Computed values

Crystal; Symmetry; Functional; Cell volume per atom [Å3/atom]
ordered Sn0.25Si0.375Ge0.375; Pm, monoclinic; SevenNet-0 (machine-learned potential); 25